Calculated properties

At the harmonic transition-state theory on rev-vdW-DF2 level, the reaction chd* → cyclo[CH2CHCHCHCHCH]* + H* on Mo(110) precovered with 2.3 acac per nm² (1.75 nm² cell, acac: acetylacetonate, chd: 1,3-cyclohexadiene) (remark: this method missed its lab check on clean surfaces' barriers; the layer has a lower arrangement that the search missed; may be too fast, as any rise to the separated fragments isn't counted) shows a log10 of the forward rate constant in s⁻¹ at 200 °C of 11.7, a log10 of the forward rate constant in s⁻¹ at 300 °C of 11.9 and a log10 of the forward rate constant in s⁻¹ at 400 °C of 12.1.
At the harmonic transition-state theory on RPBE//rev-vdW-DF2 level, the reaction Ru(chd)(CO)3* → Ru(chd)(CO)2* + CO* on Ru(0001) precovered with 3.8 CO per nm² (1.59 nm² cell, chd: 1,3-cyclohexadiene) (remark: may be too fast, as any rise to the separated fragments isn't counted) shows a log10 of the forward rate constant in s⁻¹ at 200 °C of 12.9, a log10 of the forward rate constant in s⁻¹ at 300 °C of 13.1, a log10 of the forward rate constant in s⁻¹ at 400 °C of 13.1 and a log10 of the reactive sticking coefficient at 300 °C, neglecting site blocking by the layer of -0.9.
At the harmonic transition-state theory on rev-vdW-DF2 level, the reaction Ir(Me-amd)(CO)2* → Ir(Me-amd)(CO)* + CO* on Ir(111) precovered with 15.5 Zn per nm² (1.61 nm² cell, Me-amd: N,N'-dimethylacetamidinate) (remark: this method missed its lab check on clean surfaces' barriers; may be too fast, as any rise to the separated fragments isn't counted) shows a log10 of the forward rate constant in s⁻¹ at 200 °C of 1.3, a log10 of the forward rate constant in s⁻¹ at 300 °C of 3.4, a log10 of the forward rate constant in s⁻¹ at 400 °C of 4.9 and a log10 of the reaction probability per incident gas molecule at 300 °C of -5.2.
According to harmonic transition-state theory on optB88-vdW//rev-vdW-DF2, splitting of CHCCCHCO* into co-products CHCCCH* and CO* on the (100) face of rhodium (remark: the same calculation in rev-vdW-DF2 missed its lab check on barriers) has a log10 of the forward rate constant in s⁻¹ at 200 °C of 8.0, a log10 of the forward rate constant in s⁻¹ at 300 °C of 9.1, a log10 of the forward rate constant in s⁻¹ at 400 °C of 9.8 and a base-10 logarithm of the per-site reverse rate constant in s⁻¹ at 300 °C and unit coverages of 0.0.